* Cd2PbS3 [P-3m1]: MACE-MPA-0 (machine-learned potential) C44 29.09 GPa, Poisson's ratio (Hill) 0.324, aggregate compressional wave velocity V_P 3.894 km/s, transverse elastic wave velocity in the polycrystal 1.988 km/s, elastic Debye temperature θ_D 234.2 K